Relaxed structures from a DFT study of a regular Hf-O bond near the interface of HfO2 on Ge(001)

They can include metastable forms and reference structures, such as a clean host or a free molecule. Learned potentials proposed many of the starting structures, and made any amorphous part.

A reaction's end (Ge88H6Hf37O87), relaxed in r2SCAN:
218
Lattice="11.3521 0 0 0 11.3521 0 -0.0988 -0.4446 27.7928" pbc="T T T"
Ge 0.297 2.414 0.469
Ge 8.137 5.478 0.547
Ge 5.862 7.917 0.511
Ge 11.114 8.699 0.479
Ge 2.607 0.026 0.614
Ge 5.087 3.204 0.623
Ge 3.262 4.944 0.61
Ge 8.807 11.202 0.718
Ge 9.803 6.987 1.682
Ge 7.056 9.761 1.714
Ge 4.166 1.363 1.906
Ge 1.415 4.074 1.914
Ge 4.145 6.874 1.884
Ge 6.887 4.064 2.031
Ge 1.275 9.882 1.991
Ge 10.053 1.379 2.075
Ge 11.263 5.588 3.147
Ge 2.756 8.4 3.249
Ge 8.46 8.399 3.23
Ge 5.635 11.222 3.169
Ge 8.455 2.734 3.345
Ge 2.74 2.67 3.409
Ge 5.587 5.595 3.417
Ge 11.333 11.258 3.513
Ge 1.32 6.978 4.638
Ge 7.025 1.263 4.673
Ge 9.873 4.23 4.686
Ge 7.037 7.053 4.726
Ge 4.207 9.849 4.65
Ge 9.824 9.806 4.736
Ge 4.156 4.143 4.757
Ge 1.378 1.338 4.876
Ge 8.428 -0.096 6.12
Ge 5.623 2.727 6.093
Ge 2.738 5.6 6.095
Ge 8.463 5.647 6.121
Ge 11.283 8.4 6.092
Ge 5.618 8.473 6.117
Ge 2.832 -0.093 6.159
Ge 11.275 2.815 6.155
Ge 9.831 1.369 7.512
Ge 7.018 4.203 7.483
Ge 4.153 7.044 7.485
Ge 1.343 9.85 7.487
Ge 4.23 1.357 7.564
Ge 1.351 4.238 7.562
Ge 9.873 7.047 7.567
Ge 7.034 9.883 7.557
Ge 11.27 -0.068 8.886
Ge 2.798 2.818 8.941
Ge 8.441 2.83 8.906
Ge 5.587 5.638 8.887
Ge 2.753 8.471 8.901
Ge 5.639 -0.053 8.964
Ge 11.3 5.656 8.976
Ge 8.479 8.508 8.976
Ge 1.338 1.362 10.255
Ge 7.046 1.419 10.32
Ge 9.875 4.221 10.336
Ge 6.996 7.082 10.293
Ge 4.189 9.859 10.304
Ge 4.189 4.278 10.377
Ge 1.318 7.154 10.368
Ge 9.905 9.932 10.435
Ge 2.765 -0.045 11.631
Ge 11.286 2.738 11.697
Ge 5.638 2.819 11.733
Ge 8.47 5.739 11.672
Ge 2.726 5.755 11.741
Ge 8.479 0.079 11.77
Ge 5.567 8.452 11.751
Ge -0.013 8.55 11.927
Ge 4.073 1.443 13.018
Ge 7.195 4.19 13.05
Ge 1.172 4.394 13.002
Ge 6.956 10.04 13.044
Ge 9.893 1.422 13.276
Ge 4.106 7.098 13.262
Ge 9.828 7.106 13.268
Ge 1.486 10.037 13.281
Ge 2.559 2.923 14.247
Ge 5.838 5.74 14.259
Ge 5.41 -0.03 14.417
Ge 10.733 5.191 14.437
Ge 9.039 3.381 14.48
Ge 8.15 8.486 14.478
Ge 0.202 0.266 14.675
O 6.773 7.292 14.694
Ge 3.157 8.888 14.708
O 1.104 1.878 14.864
O 4.467 10.041 15.286
H 6.158 0.701 15.545
O 3.724 3.32 15.508
H 2.137 1.222 15.661
H -0.053 5.397 15.829
H 3.58 1.736 15.963
O 5.874 5.277 15.98
O 2.998 0.937 16.087
O 8.618 3.082 16.162
O 3.076 5.822 16.244
O 8.086 8.879 16.228
O 2.585 8.575 16.312
O -0.054 10.948 16.261
O 8.528 5.97 16.648
Hf 6.692 7.148 16.837
O 0.044 7.928 17.038
O 5.096 8.139 17.245
Hf 4.082 4.477 17.258
Hf 7.524 4.204 17.426
Hf 1.906 6.928 17.443
O 5.82 3.047 17.466
O 8.21 0.543 17.579
Hf 4.27 9.886 17.73
O 4.544 0.636 17.854
O 2.459 3.214 17.904
O 0.37 5.606 17.877
O 2.288 10.586 17.871
Hf 0.435 9.739 17.975
Hf 8.26 9.854 18.147
Hf 9.936 6.695 18.174
Hf 2.576 1.186 18.259
Hf 6.426 1.248 18.263
O 5.924 5.652 18.32
O 6.31 10.346 18.321
O 7.745 7.744 18.514
Hf 9.841 1.524 18.654
O 10.068 10.826 18.666
O 0.598 1.259 18.782
O 2.95 5.549 18.785
O 8.06 2.719 18.942
O 10.537 3.484 18.908
O 8.383 5.253 18.93
O 1.936 8.262 18.965
O 10.065 8.549 19.039
Hf 1.085 4.144 19.132
O 4.183 9.814 19.725
Hf 6.864 6.468 19.918
O 4.314 3.593 20.089
O 10.309 6.079 20.09
O 0.686 10.241 20.078
O 2.951 0.96 20.203
O 6.004 0.951 20.174
O 8.047 10.175 20.21
Hf 9.198 4.113 20.434
O 6.105 8.171 20.591
O 10.058 1.466 20.687
Hf 9.963 9.797 20.724
O 1.271 2.849 20.771
Hf 3.481 5.334 20.81
Hf 2.512 9.091 20.772
Hf 6.006 10.239 20.834
O 1.383 5.325 20.858
Hf 0.899 0.85 21.008
Hf 4.547 1.987 21.186
O 7.955 5.519 21.31
O 3.399 7.309 21.275
O 5.442 5.742 21.432
O 10.539 4.325 21.936
O 9.449 8.248 21.882
O 8.13 3.105 21.968
Hf 10.918 6.556 21.954
O 0.799 8.26 21.985
O 4.154 9.513 22.157
O 1.933 10.788 22.18
O 10.73 10.906 22.288
Hf 5.132 7.731 22.409
O 5.336 0.292 22.469
Hf 1.057 3.885 22.528
O 8.028 0.35 22.612
O 3.092 4.427 22.614
Hf 9.423 1.67 22.727
O 3.191 1.753 22.669
Hf 6.831 4.528 22.708
O 5.381 3.13 22.778
O 6.726 9.269 22.761
O 0.318 1.877 23.066
O 6.74 6.713 23.368
Hf 3.562 -0.182 23.469
O 0.813 5.784 23.459
O 9.538 6.334 23.469
Hf 0.597 9.676 23.452
Hf 8.354 8.102 23.691
Hf 6.703 -0.233 24.01
Hf 3.76 3.235 24.121
O 4.561 7.429 24.332
O 2.426 9.604 24.302
O 9.474 3.31 24.423
O 10.318 8.881 24.437
O 1.659 3.582 24.58
O 9.584 0.862 24.693
O 7.261 4.618 24.654
O 4.899 10.398 24.82
O 8.006 9.811 24.947
O 2.869 1.311 25.029
O 0.371 -0.35 25.105
O 6.93 1.493 25.09
Hf 0.896 1.625 25.078
O 4.695 4.718 25.08
Hf 9.248 5.295 25.128
Hf 6.01 6.252 25.304
Hf 1.393 5.635 25.423
O 8.076 6.974 25.508
Hf 9.793 10.445 25.626
Hf 3.622 8.746 25.655
Hf 8.566 2.214 25.853
O 2.193 7.359 25.887
O 10.946 5.634 26.123
O 10.952 2.28 26.622
O 5.251 7.794 26.665
O 2.426 4.625 26.854
O 8.641 0.397 27.04
H 5.472 2.361 27.015
O 8.576 4.054 26.962
H 0.383 7.887 26.984
O 3.266 9.877 27.277
O 1.413 0.793 27.611
O 6.667 6.006 27.629
O 9.901 9.61 27.628

A reaction's end (Ge88H6Hf37O87), relaxed in r2SCAN:
218
Lattice="11.3521 0 0 0 11.3521 0 -0.0988 -0.4446 27.7928" pbc="T T T"
Ge 0.288 2.401 0.469
Ge 8.116 5.472 0.542
Ge 5.839 7.907 0.509
Ge 11.093 8.691 0.477
Ge 2.594 0.018 0.618
Ge 5.068 3.187 0.627
Ge 3.248 4.936 0.617
Ge 8.791 11.196 0.704
Ge 9.787 6.973 1.686
Ge 7.045 9.745 1.713
Ge 4.154 1.345 1.918
Ge 1.405 4.054 1.922
Ge 4.138 6.854 1.898
Ge 6.875 4.046 2.028
Ge 1.263 9.863 1.99
Ge 10.041 1.36 2.073
Ge 11.249 5.566 3.152
Ge 8.445 8.379 3.239
Ge 5.623 11.198 3.178
Ge 8.442 2.712 3.347
Ge 2.741 8.378 3.256
Ge 2.727 2.646 3.426
Ge 5.578 5.57 3.429
Ge 11.317 11.235 3.515
Ge 1.31 6.949 4.648
Ge 7.017 1.235 4.681
Ge 9.862 4.202 4.695
Ge 7.029 7.026 4.739
Ge 4.193 9.822 4.659
Ge 9.816 9.779 4.748
Ge 4.151 4.114 4.773
Ge 1.361 1.306 4.891
Ge 5.617 2.692 6.11
Ge 2.726 5.566 6.109
Ge 8.454 5.614 6.135
Ge 5.601 8.442 6.128
Ge 11.273 8.366 6.106
Ge 8.419 11.227 6.135
Ge 11.261 2.786 6.173
Ge 2.812 11.219 6.176
Ge 9.823 1.332 7.537
Ge 7.022 4.158 7.505
Ge 4.148 7.003 7.5
Ge 1.338 9.795 7.519
Ge 4.208 1.325 7.573
Ge 1.34 4.205 7.585
Ge 9.869 7.006 7.583
Ge 7.02 9.85 7.567
Ge 11.27 -0.108 8.905
Ge 8.445 2.793 8.948
Ge 5.58 5.589 8.898
Ge 2.74 8.396 8.941
Ge 5.611 -0.091 8.969
Ge 2.786 2.782 8.966
Ge 11.29 5.618 9.009
Ge 8.468 8.466 8.981
Ge 1.327 1.325 10.287
Ge 7 1.389 10.326
Ge 7.004 7.019 10.296
Ge 4.177 9.806 10.316
Ge 9.904 4.165 10.394
Ge 4.167 4.26 10.404
Ge 1.315 7.077 10.44
Ge 9.885 9.892 10.436
Ge 2.754 -0.099 11.648
Ge 8.444 0.044 11.746
Ge 8.474 5.688 11.698
Ge 5.566 8.382 11.738
Ge -0.033 2.691 11.783
Ge 5.613 2.809 11.754
Ge 2.694 5.647 11.849
Ge -0.03 8.521 11.944
Ge 4.09 1.373 13.025
Ge 7.006 9.918 13.015
Ge 7.195 4.144 13.087
Ge 1.339 4.153 13.23
Ge 9.861 1.326 13.276
Ge 9.882 7.014 13.286
Ge 4.118 7.064 13.275
Ge 1.44 10.03 13.313
Ge 5.495 -0.106 14.345
Ge 5.85 5.714 14.289
Ge 10.804 5.082 14.435
Ge 9.068 3.311 14.48
Ge 8.22 8.416 14.486
Ge 2.523 2.46 14.593
O 6.805 7.265 14.695
Ge 3.133 8.874 14.682
Ge 0.142 0.24 14.755
O 0.726 1.952 14.839
O 4.319 10.189 15.283
H 6.255 0.623 15.474
O 3.945 3.401 15.503
H 3.348 0.408 15.7
H 4.606 2.72 15.712
O 2.706 1.107 15.896
H 11.211 5.346 15.871
O 5.919 5.285 16.029
O 8.653 3.064 16.189
O 8.099 8.864 16.229
O 3.102 5.795 16.306
O 2.59 8.544 16.293
O 11.155 10.867 16.302
O 8.535 5.971 16.66
Hf 6.706 7.166 16.831
O 0.03 7.923 17.041
O 5.107 8.178 17.157
O 5.805 3.048 17.43
Hf 7.539 4.205 17.397
Hf 4.137 4.574 17.428
Hf 1.889 6.936 17.441
O 8.182 0.537 17.543
O 4.503 0.622 17.644
Hf 4.229 9.875 17.712
O 2.256 10.616 17.753
O 2.465 3.283 17.864
O 0.356 5.623 17.899
Hf 0.4 9.745 17.964
Hf 2.529 1.232 18.091
Hf 8.248 9.869 18.142
Hf 6.386 1.225 18.195
Hf 9.92 6.709 18.173
O 6.278 10.351 18.319
O 5.855 5.687 18.359
O 7.731 7.753 18.522
Hf 9.812 1.554 18.614
O 0.58 1.326 18.705
O 10.033 10.864 18.709
O 2.921 5.622 18.832
O 8.034 2.71 18.919
O 10.507 3.519 18.905
O 8.332 5.25 18.932
O 1.949 8.303 18.935
O 10.044 8.583 19.019
Hf 1.065 4.147 19.124
O 4.141 9.86 19.702
Hf 6.843 6.485 19.929
O 4.29 3.662 20.019
O 0.686 10.278 20.04
O 2.928 1.032 20.064
O 5.927 0.972 20.096
O 10.257 6.11 20.09
O 8.015 10.189 20.201
Hf 9.167 4.118 20.433
O 6.063 8.193 20.568
O 10.062 1.508 20.663
Hf 9.938 9.833 20.718
O 1.256 2.878 20.764
Hf 3.444 5.379 20.836
Hf 2.49 9.116 20.761
Hf 5.973 10.261 20.802
Hf 0.912 0.881 20.949
O 1.338 5.35 20.857
Hf 4.497 2.028 21.11
O 7.926 5.524 21.317
O 3.367 7.341 21.298
O 5.413 5.771 21.444
O 10.507 4.34 21.929
Hf 10.897 6.578 21.944
O 9.423 8.272 21.867
O 8.107 3.109 21.966
O 0.77 8.292 21.956
O 4.153 9.544 22.125
O 1.933 10.813 22.131
O 10.731 10.938 22.263
O 5.332 0.329 22.422
Hf 5.125 7.759 22.409
Hf 1.021 3.906 22.529
O 8.039 0.352 22.584
O 3.162 1.762 22.6
O 3.059 4.43 22.596
Hf 9.425 1.684 22.709
O 5.347 3.144 22.722
Hf 6.804 4.534 22.707
O 6.709 9.284 22.743
O 0.307 1.9 23.059
Hf 3.561 -0.159 23.428
O 6.728 6.734 23.365
Hf 0.587 9.707 23.431
O 0.795 5.803 23.452
O 9.525 6.356 23.464
Hf 8.341 8.119 23.68
Hf 6.699 -0.212 23.975
Hf 3.744 3.235 24.088
O 4.548 7.447 24.325
O 2.425 9.627 24.26
O 9.473 3.327 24.418
O 10.314 8.903 24.413
O 1.65 3.6 24.576
O 7.25 4.63 24.647
O 9.586 0.876 24.678
O 4.893 10.424 24.785
O 8 9.833 24.925
O 2.866 1.334 24.979
O 4.683 4.723 25.03
O 0.369 -0.335 25.09
O 6.934 1.51 25.056
Hf 0.882 1.642 25.064
Hf 9.235 5.31 25.122
Hf 5.996 6.264 25.297
Hf 1.385 5.654 25.419
O 8.059 6.99 25.501
Hf 3.607 8.77 25.637
Hf 9.786 10.457 25.615
Hf 8.565 2.223 25.841
O 2.17 7.393 25.854
O 10.936 5.646 26.113
O 10.947 2.278 26.619
O 5.218 7.791 26.664
O 2.424 4.673 26.859
O 8.631 0.4 27.026
H 5.449 2.341 27.018
O 8.565 4.06 26.95
H 0.358 7.878 26.982
O 3.254 9.896 27.256
O 1.408 0.788 27.608
O 6.648 6.001 27.615
O 9.888 9.607 27.613

A reaction's end (Ge88H6Hf37O87), relaxed in r2SCAN:
218
Lattice="11.3521 0 0 0 11.3521 0 -0.0988 -0.4446 27.7928" pbc="T T T"
Ge 11.066 8.833 0.405
Ge 0.39 2.486 0.477
Ge 8.184 5.533 0.517
Ge 5.88 7.967 0.498
Ge 2.7 0.068 0.59
Ge 8.737 0.024 0.652
Ge 5.132 3.25 0.661
Ge 3.327 5.024 0.69
Ge 9.835 7.054 1.652
Ge 7.081 9.82 1.706
Ge 4.217 1.395 1.941
Ge 1.304 9.922 1.93
Ge 10.093 1.429 2.039
Ge 1.478 4.109 1.964
Ge 6.951 4.12 2.033
Ge 4.226 6.918 1.955
Ge 11.29 5.63 3.146
Ge 2.769 8.434 3.245
Ge 8.487 8.435 3.226
Ge 5.667 11.236 3.201
Ge 8.503 2.768 3.344
Ge 2.786 2.686 3.457
Ge 5.653 5.613 3.463
Ge 0.004 11.276 3.478
Ge 7.077 1.28 4.683
Ge 9.906 4.25 4.7
Ge 1.354 6.994 4.651
Ge 9.867 9.818 4.743
Ge 4.222 9.857 4.67
Ge 4.215 4.152 4.8
Ge 7.091 7.073 4.76
Ge 1.4 1.324 4.893
Ge 8.464 -0.095 6.139
Ge 5.668 2.71 6.132
Ge 2.765 5.598 6.118
Ge 11.31 8.393 6.115
Ge 5.629 8.464 6.14
Ge 11.291 2.804 6.17
Ge 8.495 5.641 6.16
Ge 2.846 11.234 6.202
Ge 7.063 4.17 7.536
Ge 4.178 7.024 7.53
Ge 4.263 1.328 7.597
Ge 9.865 1.347 7.559
Ge 1.378 4.208 7.576
Ge 9.914 7.023 7.6
Ge 1.373 9.801 7.551
Ge 7.053 9.874 7.567
Ge 11.301 -0.107 8.937
Ge 5.593 5.583 8.922
Ge 5.66 -0.094 9.014
Ge 2.805 2.769 8.963
Ge 8.476 2.786 8.986
Ge -0.028 5.6 9.011
Ge 2.763 8.399 8.994
Ge 8.495 8.485 8.976
Ge 1.367 1.318 10.322
Ge 7.02 7.043 10.275
Ge 7.072 1.356 10.398
Ge 4.173 4.212 10.413
Ge 9.934 4.167 10.419
Ge 4.192 9.829 10.371
Ge 1.337 7.024 10.469
Ge 9.915 9.879 10.459
Ge 2.772 -0.077 11.743
Ge 8.486 5.711 11.666
Ge 5.588 8.372 11.747
Ge -0.01 2.66 11.816
Ge 5.61 2.761 11.767
Ge 8.538 0.017 11.852
Ge 2.698 5.565 11.887
Ge -0.033 8.46 11.945
Ge 7.212 4.129 12.985
Ge 7.014 9.903 13.045
Ge 4.131 1.369 13.167
Ge 4.172 6.96 13.243
Ge 1.27 4.126 13.314
Ge 9.847 7 13.304
Ge 1.473 9.897 13.316
Ge 9.987 1.311 13.409
Ge 5.886 5.625 14.295
Ge 5.491 -0.174 14.424
Ge 8.952 3.278 14.46
Ge 10.696 5.063 14.485
Ge 8.167 8.368 14.516
Ge 3.174 8.723 14.639
Ge 2.596 2.539 14.698
O 6.757 7.21 14.684
Ge 0.232 0.013 14.88
O 4.357 10.012 15.228
O 1.413 1.334 15.519
H 6.309 0.477 15.551
H 11.155 5.356 15.9
O 8.126 3.086 15.986
O 5.827 5.205 16.014
O 3.483 2.816 16.16
O 2.579 8.441 16.24
O 7.987 8.81 16.231
H 0.183 2.14 16.279
O 2.98 5.609 16.381
O 10.914 10.748 16.352
O 10.674 2.501 16.614
O 8.462 5.938 16.671
Hf 6.586 7.115 16.838
H 10.871 3.382 16.98
O 0.011 7.882 17.032
O 4.97 8.073 17.173
O 4.368 0.536 17.366
Hf 1.813 6.885 17.434
O 8.131 0.469 17.46
Hf 7.374 4.186 17.456
O 5.675 3.025 17.598
Hf 3.926 4.374 17.594
Hf 4.051 9.813 17.564
O 2.114 10.638 17.561
Hf 2.484 1.285 17.826
O 0.243 5.567 17.851
Hf 6.269 1.118 17.977
Hf 0.272 9.691 18.079
O 2.15 3.313 18.158
Hf 9.825 6.693 18.166
Hf 8.192 9.805 18.151
O 6.132 10.285 18.214
O 5.82 5.625 18.365
Hf 9.8 1.51 18.471
O 7.605 7.704 18.514
O 0.562 1.12 18.671
O 9.865 8.592 18.837
O 8.056 2.673 18.858
O 2.764 5.661 18.935
O 1.845 8.306 18.918
O 9.885 10.871 18.858
O 10.486 3.451 19.03
O 8.318 5.23 18.955
Hf 0.893 4.328 19.368
O 3.966 9.863 19.578
O 2.938 1.117 19.817
O 5.802 0.975 19.874
O 4.243 3.758 19.915
Hf 6.793 6.438 19.924
O 10.302 6.083 20.141
O 0.588 10.187 20.11
O 7.775 10.17 20.132
Hf 9.076 4.012 20.449
O 5.979 8.16 20.512
O 10.116 1.355 20.635
Hf 5.766 10.238 20.571
Hf 0.997 0.862 20.723
Hf 2.429 9.093 20.768
Hf 4.483 2.082 20.942
O 1.283 2.889 20.853
Hf 3.423 5.421 20.895
Hf 9.607 10.379 20.965
O 1.274 5.466 21.079
O 7.891 5.46 21.327
O 3.375 7.357 21.335
O 5.396 5.776 21.479
O 10.466 3.948 21.914
Hf 10.982 6.731 21.942
O 9.56 8.551 21.904
O 8.067 3.006 22.009
O 4.199 9.556 22.045
O 2.036 10.832 22.014
O 5.452 0.331 22.226
O 0.92 8.293 22.157
O 10.917 -0.163 22.395
O 8.384 0.138 22.361
Hf 5.187 7.767 22.407
O 3.248 1.758 22.506
O 5.362 3.174 22.552
O 3.056 4.421 22.601
Hf 9.674 1.826 22.734
Hf 1.023 3.894 22.657
O 6.773 9.217 22.723
Hf 6.82 4.51 22.751
Hf 3.67 -0.121 23.31
O 0.367 2.035 23.382
O 9.537 6.427 23.361
O 6.779 6.696 23.385
Hf 0.623 9.85 23.469
O 0.626 5.72 23.555
Hf 6.829 -0.195 23.739
Hf 8.398 8.192 23.652
Hf 3.871 3.216 24.028
O 4.607 7.482 24.329
O 2.461 9.87 24.315
O 9.544 3.398 24.409
O 10.346 9.038 24.449
O 9.317 0.965 24.617
O 5.028 10.425 24.626
O 6.744 1.616 24.747
O 1.86 3.683 24.695
O 7.377 4.549 24.716
O 3.114 1.395 24.945
O 4.85 4.723 24.913
O 7.99 9.876 24.896
Hf 9.378 5.378 25.073
O 0.313 -0.164 25.15
Hf 1.137 1.707 25.244
Hf 6.08 6.297 25.303
Hf 1.445 5.732 25.463
O 8.141 6.994 25.478
Hf 8.281 2.422 25.638
Hf 3.691 8.868 25.565
Hf 9.733 10.617 25.592
O 2.19 7.527 25.7
O 10.995 5.74 26.186
O 11.154 2.45 26.641
O 5.246 7.819 26.653
O 8.627 4.115 26.945
H 0.282 8.05 26.875
O 8.506 0.589 26.982
H 5.5 2.407 27.041
O 2.554 4.95 26.95
O 3.392 9.956 27.24
O 1.564 0.897 27.58
O 6.696 6.059 27.612
O 9.849 9.774 27.588

A reaction's end (Ge88H6Hf37O87), relaxed in r2SCAN:
218
Lattice="11.3521 0 0 0 11.3521 0 -0.0988 -0.4446 27.7928" pbc="T T T"
Ge 0.331 2.428 0.47
Ge 8.149 5.498 0.539
Ge 5.87 7.935 0.501
Ge 11.13 8.717 0.472
Ge 2.641 0.044 0.61
Ge 5.108 3.213 0.635
Ge 3.288 4.964 0.641
Ge 8.827 11.22 0.71
Ge 9.827 6.995 1.682
Ge 7.083 9.766 1.718
Ge 4.197 1.366 1.923
Ge 1.446 4.071 1.939
Ge 4.186 6.882 1.912
Ge 6.917 4.074 2.031
Ge 1.306 9.889 1.983
Ge 10.09 1.38 2.076
Ge 11.289 5.591 3.156
Ge 8.488 8.399 3.241
Ge 5.666 11.22 3.184
Ge 8.488 2.739 3.341
Ge 2.783 8.406 3.257
Ge 2.773 2.663 3.438
Ge 5.626 5.595 3.437
Ge 0.017 11.257 3.519
Ge 1.352 6.976 4.647
Ge 7.066 1.266 4.678
Ge 9.902 4.225 4.697
Ge 4.238 9.842 4.666
Ge 9.863 9.802 4.748
Ge 4.197 4.139 4.779
Ge 7.076 7.046 4.75
Ge 1.415 1.319 4.908
Ge 8.469 -0.092 6.129
Ge 5.666 2.716 6.114
Ge 2.771 5.596 6.109
Ge 8.499 5.633 6.149
Ge 11.319 8.39 6.109
Ge 5.646 8.463 6.136
Ge 11.302 2.805 6.169
Ge 2.87 11.231 6.2
Ge 9.873 1.354 7.544
Ge 7.063 4.178 7.521
Ge 4.187 7.027 7.513
Ge 1.386 9.806 7.537
Ge 4.28 1.341 7.59
Ge 1.381 4.226 7.569
Ge 9.916 7.033 7.588
Ge 7.069 9.886 7.556
Ge 11.318 -0.09 8.916
Ge 2.824 2.799 8.941
Ge 5.614 5.609 8.911
Ge 5.693 -0.069 9
Ge 8.492 2.808 8.96
Ge -0.01 5.636 9.003
Ge 2.786 8.413 8.972
Ge 8.517 8.515 8.967
Ge 1.393 1.342 10.284
Ge 7.033 7.088 10.265
Ge 4.227 9.845 10.333
Ge 7.114 1.381 10.384
Ge 4.192 4.246 10.393
Ge 9.942 4.201 10.388
Ge 1.363 7.064 10.462
Ge 9.944 9.908 10.451
Ge 8.52 5.775 11.642
Ge 2.816 -0.055 11.676
Ge 5.628 2.781 11.726
Ge 0.018 2.708 11.755
Ge 5.609 8.421 11.751
Ge 8.583 0.055 11.852
Ge 2.731 5.615 11.874
Ge 0.021 8.532 11.945
Ge 7.147 4.247 12.926
Ge 4.146 1.394 13.101
Ge 7.029 9.972 13.051
Ge 1.301 4.154 13.255
Ge 4.145 7.063 13.258
Ge 9.891 7.072 13.287
Ge 1.494 10.039 13.297
Ge 10.033 1.405 13.381
Ge 8.947 3.421 14.279
Ge 5.859 5.727 14.288
Ge 5.5 -0.095 14.425
Ge 10.749 5.117 14.427
Ge 8.209 8.438 14.5
Ge 2.673 2.615 14.618
O 6.803 7.273 14.691
Ge 3.161 8.854 14.655
Ge 0.364 0.229 14.891
O 4.382 10.1 15.266
H 6.291 0.595 15.548
O 1.617 1.423 15.56
O 3.819 3.196 15.756
O 8.341 3.191 15.946
H 11.139 5.299 15.886
O 5.871 5.284 16.006
O 8.067 8.88 16.23
O 11.127 10.654 16.217
O 3.043 5.77 16.267
O 2.584 8.535 16.258
H 9.515 2.605 16.352
O 10.412 2.118 16.64
H 11.129 2.764 16.663
O 8.508 6.001 16.672
Hf 6.662 7.18 16.836
O 0.011 7.906 17.052
O 5.045 8.152 17.183
Hf 4.043 4.471 17.369
Hf 1.881 6.924 17.418
O 4.392 0.648 17.475
O 8.132 0.558 17.529
Hf 7.448 4.255 17.456
O 5.761 3.095 17.552
Hf 4.138 9.877 17.628
O 2.182 10.666 17.629
O 0.324 5.609 17.841
O 2.316 3.306 17.94
Hf 0.369 9.719 17.975
Hf 6.296 1.217 18.095
Hf 2.478 1.261 18.052
Hf 8.194 9.892 18.127
Hf 9.904 6.728 18.172
O 6.204 10.366 18.24
O 5.902 5.685 18.337
O 7.694 7.785 18.513
Hf 9.805 1.533 18.636
O 9.995 10.851 18.677
O 0.572 1.231 18.794
O 2.882 5.636 18.829
O 8.074 2.753 18.851
O 8.354 5.291 18.949
O 1.959 8.342 18.887
O 10.536 3.513 19.004
O 10.012 8.582 19.043
Hf 1.024 4.261 19.219
O 4.088 9.91 19.64
Hf 6.847 6.51 19.927
O 5.877 0.992 20.004
O 2.929 1.077 19.987
O 4.277 3.699 20.006
O 10.324 6.095 20.084
O 0.655 10.243 20.052
O 7.961 10.223 20.172
Hf 9.183 4.145 20.445
O 6.043 8.218 20.543
O 10.099 1.483 20.72
Hf 2.484 9.126 20.741
Hf 9.898 9.891 20.718
Hf 5.907 10.283 20.736
O 1.28 2.911 20.796
Hf 3.459 5.407 20.836
Hf 0.914 0.902 20.919
O 1.357 5.422 20.935
Hf 4.498 2.063 21.073
O 7.943 5.567 21.324
O 3.394 7.37 21.276
O 5.428 5.794 21.439
O 10.527 4.348 21.947
O 9.451 8.306 21.861
O 8.124 3.13 21.964
Hf 10.933 6.595 21.951
O 0.827 8.275 21.994
O 4.177 9.574 22.078
O 1.957 10.824 22.096
O 10.756 10.932 22.282
O 5.362 0.353 22.369
Hf 5.147 7.787 22.402
O 8.095 0.359 22.578
O 3.181 1.779 22.569
Hf 1.041 3.918 22.567
O 3.079 4.454 22.603
Hf 9.461 1.714 22.724
O 5.368 3.167 22.693
Hf 6.825 4.557 22.704
O 6.725 9.289 22.734
O 0.329 1.921 23.104
Hf 3.584 -0.137 23.392
O 6.741 6.752 23.363
Hf 0.606 9.717 23.424
O 0.791 5.805 23.493
O 9.543 6.381 23.461
Hf 8.36 8.141 23.672
Hf 6.727 -0.203 23.931
Hf 3.78 3.25 24.073
O 2.455 9.665 24.245
O 4.561 7.466 24.318
O 9.488 3.35 24.425
O 10.335 8.917 24.418
O 1.696 3.618 24.609
O 7.273 4.651 24.645
O 9.611 0.898 24.694
O 4.918 10.44 24.746
O 8.02 9.857 24.913
O 2.911 1.344 24.954
O 6.956 1.522 25.029
O 4.711 4.732 25.03
O 0.395 -0.326 25.105
Hf 0.926 1.646 25.08
Hf 9.26 5.333 25.119
Hf 6.017 6.283 25.289
Hf 1.402 5.678 25.442
O 8.076 7.009 25.498
Hf 3.631 8.801 25.617
Hf 9.807 10.473 25.611
Hf 8.572 2.239 25.836
O 2.184 7.431 25.843
O 10.949 5.671 26.136
O 10.986 2.305 26.628
O 5.239 7.811 26.659
O 2.453 4.73 26.897
O 8.647 0.422 27.036
H 5.488 2.367 27.026
O 8.583 4.079 26.951
H 0.404 7.912 26.979
O 3.303 9.924 27.25
O 1.464 0.825 27.605
O 6.678 6.027 27.621
O 9.918 9.63 27.616
